Compound, Space group, Case, Functional, Remark, Result
HCHO* → HCO* + H* on Ru(0001), -, -, RPBE//rev-vdW-DF2, not checked against measurements, reaction energy (each species adsorbed separately) -0.37 eV
"stepped 4H-SiC(000-1) surface with bilayer steps, H-terminated except at the reaction site", -, "reaction GeH4(g) → GeH3* + H* (dissociative adsorption) at two neighbouring atoms of a step's edge (bare Si and bare Si), in-plane supercell area 2.62 nm²", transition-state theory on RPBE//r²SCAN+rVV10, r2SCAN+rVV10 missed its lab check on barriers; a barrierless path may exist; a spin crossing wasn't calculated; a structure isn't fully relaxed; its electronic state is in doubt, "log10 of the rate of crossing the barrier in s⁻¹ (from the gas at 1 Torr, per free site, 1100 °C) 2.5; log10 of the rate of crossing the barrier in s⁻¹ (from the gas at 1 Torr, per free site, 1350 °C) 2.7; log10 of the rate of crossing the barrier in s⁻¹ (from the gas at 1 Torr, per free site, 1600 °C) 2.9"
"amorphous mixed oxide of indium, gallium and zinc in the atomic proportions 1:3:2", -, "Zn atom (bonded to 4 O at 1.85 to 2.20 Å), defect-free, melt-quenched sample 7", LAK on r²SCAN geometries, such values missed their lab check; a learned potential made the glass, quadrupole coupling C_Q of ⁶⁷Zn 30.4 MHz
CoAl, #221, "(110) APB, fault vector 1/2[1-11], laterally relaxed away from the ideal geometry, at 2% biaxial tension in the fault plane", RPBE on r²SCAN geometries, the same calculation in r2SCAN missed its lab check, fault energy 953 mJ/m²
the gas-phase dissociative electron attachment e⁻ + GaI3 → GaI2⁻ + I, -, -, r²SCAN-D4//ωB97X-D3(BJ), not checked against measurements, thermochemical threshold energy at 0 K -0.29 eV
(101) face of alpha-cristobalite SiO2 carrying 4.9 hydroxyls per square nanometre as single silanols, -, "O atom (in C3H9O3Si; bonded to O and C; accepting an H bond from O) of the adsorbed product of the step O-SiMe3* + O3 → O-SiMe2(OOOMe)* (earlier: SiMe3(NMe2) binds at O-H and loses NMe2 as HNMe2), adsorption density 0.61 nm⁻²", r²SCAN ΔSCF on r²SCAN+rVV10 geometries, "its lab check passed, but had no case like this; the product may have lower forms; less sure, as electrons probably drifted into a level that the hole pulls down", "core-level O 1s binding energy (from the vacuum level of the adsorbate-free surface, calibrated to one measured line) 540.16 eV; core-level O 1s binding-energy shift (relative to the substrate's own line) 2.19 eV; final-state (screening) part of the O 1s shift (relative to the substrate's own line) -0.38 eV"
reaction CH2C* → CH2* + C* on Si-terminated ZrSi2(021) (axes c < a < b), -, -, r²SCAN+rVV10//rev-vdW-DF2, not checked against measurements, reaction energy (each species adsorbed separately) -0.53 eV
isolated Cu adatom on clean β-Mo2N(001), -, -, RPBE, the same calculation in r2SCAN+rVV10 missed its lab check on barriers, hopping diffusion barrier in the easiest direction 0.836 eV; hopping diffusion barrier in the second easiest direction 0.921 eV
Mo(110) with 3.6 I per nm² on its terrace, -, "etch step *MoI2 + *I → MoI3(g) (the Mo is an adatom, and takes I from the terrace), 1.12 nm² cell", transition-state theory on rev-vdW-DF2//r²SCAN+rVV10, not checked against measurements; a higher saddle may lie on the way; another form of the site takes a further ligand with no barrier; the products lie above the transition state, log10 of the rate constant of crossing the barrier in s⁻¹ (25 °C) 8.3; log10 of the rate constant of crossing the barrier in s⁻¹ (250 °C) 10.0; log10 of the rate constant of crossing the barrier in s⁻¹ (600 °C) 10.9
GaAs, #216, "Si substituting for Ga at the As core of a 30° Shockley partial, Burgers vector 1/6⟨112⟩, line along ⟨110⟩, glide plane (111), core structure: glide set, with its core atoms paired along the line, one defect per 16.0 Å of line", r2SCAN, -, "distance from Si to its nearest atom (at the core, charge +1) 2.35 Å; Löwdin charge of Si (at the core, charge +1) 0.38 e; distance of its best site from the core's centre (charge +1) 6.7 Å; excess Voronoi volume of its best site in the clean core (charge +1) -2.8 %"
N at the coincidence interface of Ru(0001) with TiN(001), -, "one solute atom per 1.01 nm², matched at 16:11 surface cells, rotated by 4.3°, TiN strained by 3.1% and -0.2%", PBEsol, "not checked against measurements; an idealized interface, with no sites tried inside the TiN", segregation energy from an interstitial site in bulk Ru (negative if bound) (most stable site) -1.00 eV
clean Si0.25Ge0.75(001)-(2×1) surface, -, "reaction BH3(g) → BH2* + H* (dissociative adsorption) at the two atoms of one dimer (bare Si and bare Si), in-plane supercell area 2.51 nm²", RPBE//r²SCAN+rVV10, not checked against measurements; one random arrangement of the alloy, adsorption energy before reaction (negative if bound) -1.60 eV; reaction energy (from the separated reactants to the product) -1.54 eV
reduced-density amorphous InGaZnO4 (ρ = 4.75 g cm⁻³), -, "O atom (bonded to 1 In, 1 Ga and 1 Zn; 3.17 Å from the defect) at an O vacancy holding two H (charge 0; as two H on metals; the missing O was bonded to 2 In, 1 Ga and 1 Zn; nearest metals In at 2.0 Å, Ga at 2.3 Å, In at 2.5 Å, Zn at 2.5 Å and Zn at 3.4 Å)", r2SCAN, such values missed their lab check; a learned potential made the glass, quadrupole coupling C_Q of ¹⁷O 6.25 MHz; field-gradient asymmetry η 0.29
"wurtzite GaN alloyed with Sr and Ti at 8.33% and 8.33% of the cation sites, respectively", -, "cell relaxed to zero stress, single Ga40Sr4Ti4N48 SQS, all units switched together via the layered hexagonal phase", r²SCAN+rVV10, this method missed its lab check; real films switch at far lower fields, intrinsic coercive field from the path's steepest slope (forward) 37.0 MV/cm; intrinsic coercive field from the path's steepest slope (backward) 36.7 MV/cm
gas-phase ion-pair formation e⁻ + TiCl3(SMe) → TiCl3⁻ + SMe⁺ + e⁻, -, -, PBE0-D3(BJ)//ωB97X-D3(BJ), not checked against measurements, thermochemical threshold energy at 0 K 9.70 eV
Au(111) with a terrace F coverage of 0.9 nm⁻², -, "etch step *Au + *F → AuF(g) (the Au is an adatom, and takes F from the terrace), 1.16 nm² slab cell", rev-vdW-DF2//r²SCAN+rVV10, not checked against measurements, "reaction energy (to the separated products) 2.19 eV; reaction energy (to the adsorbed products, before desorption) -0.12 eV; desorption energy of the gaseous product 2.31 eV; reaction energy (to the adsorbed product in its lowest form found) -0.38 eV; desorption energy of the gaseous product (from its lowest adsorbed form found) 2.57 eV"